DFT results

With r2SCAN+rVV10, we obtain for Na3WO3F3 (R3) a net magnetization of 0.0 Bohr magnetons per atom.
With GGA-PBE, we obtain for ordered BiBr0.5Cl2.5 (P21/m) a net magnetization of 0.0 Bohr magnetons per atom.
Calculations on B2 MgTl (Pm-3m) with r²SCAN yield a net magnetization of 0.0 Bohr magnetons per atom.
With r2SCAN+rVV10, we obtain for AgI (P63/mmc) a net magnetization of 0.0 Bohr magnetons per atom.
Calculations on pyrite-type RuO2 with r²SCAN yield a net magnetization of 0.0 Bohr magnetons per atom.
Calculations on Mg5Co2O8 (Immm) with r2SCAN+U yield a net magnetization of 0.0 Bohr magnetons per atom.
With r²SCAN, we obtain for LaMg2PtIn2 (Cmcm) a net magnetization of 0.0 Bohr magnetons per atom.
Calculations on MnCl2·2H2O (C2/m) with r2SCAN+rVV10 yield a net magnetization of 0.0 Bohr magnetons per atom.